Computed values

| compound | symmetry | system | method | remark | result | lab value |
|---|---|---|---|---|---|---|
| tetragonal NbRu | - | - | PBEsol | - | D(E) averaged from about 0.2 eV below to about 0.2 eV above EF 1.166 states/eV per atom; mean Fermi velocity ⟨vF⟩ 4.629 10⁵ m/s | - |
| HgSO4 | No. 31 | - | TPSS | doubtful: it includes the strain energy of another functional's geometry | heat of formation -0.95 eV/atom | formation enthalpy -707.5 kJ/mol, or -1.222 eV/atom (298 K) |
| WZrS3Se | No. 156 | - | PBE+D3(BJ) | - | V/N 19.9 Å³ per atom | - |
| NiAs-type CrSb | - | FM | WC | - | D(E) averaged from about 0.4 eV below to about 0.4 eV above EF 0.580 states/eV per atom; near-EF spin polarization 28.77 %; largest on-site spin moment 2.631 μB | CrSb (P63/mmc): ordered moment 2.7 μB (for Cr, 298 K, neutron diffraction) |
| LaYTa2O8 | C2 | +0.75% biaxial strain in the (001) plane | SevenNet-0 (machine-learned potential) | - | V/N 13.5 Å³ per atom | - |
| Cd2MnZnS4 | No. 8 | - | HSEsol | - | largest on-site spin moment 4.480 μB | - |
| MgLaInO4 | No. 107 | keeping the MgLaYO4 lattice | PBEsol | - | calculated direct gap Eg,dir 1.486 eV | - |
| Nb3AsP2 | No. 5 | - | LDA | doubtful: it includes the strain energy of another functional's geometry | heat of formation -0.98 eV/atom | - |